First-principles data

BaSn2Cl6 [C2/m] by optB86b-vdW → formation energy -1.70 eV/atom
K$_2$LiBaCl$_5$ [No. 140] by DFT (PBE) → formation energy -2.15 eV/atom
Hf3CoB2 [Amm2] by r2SCAN meta-GGA → formation energy -0.59 eV/atom
CaICl [P21/c] by r2SCAN+rVV10 → formation energy -2.30 eV/atom
NaAs [P212121] by r2SCAN+rVV10 → formation energy -0.50 eV/atom; vs observed: formation enthalpy -96.2 kJ/mol (single crystal, 298.15 K)
defect chalcopyrite cadmium gallium telluride by HSEsol → formation energy -0.46 eV/atom
Rb3Au2Br [I4/mmm] by r2SCAN+rVV10 → formation energy -0.76 eV/atom
PbHfF$_6$ [No. 67] by r2SCAN+rVV10 → formation energy -3.58 eV/atom
H2O [I41/amd], no spin by r2SCAN+rVV10 → formation energy -1.06 eV/atom; vs observed: H2O (ice I (hexagonal), P63/mmc): formation enthalpy -292.72 kJ/mol (273 K)
KSnAs [No. 186] by optB86b-vdW → formation energy -0.42 eV/atom
ordered HfBr$_{0.5}$Cl$_{2.5}$ [No. 38], nonmagnetic calculation by r2SCAN+rVV10 → formation energy -1.93 eV/atom
K$_3$Au$_5$In [No. 74] by DFT (PBE) → formation energy -0.34 eV/atom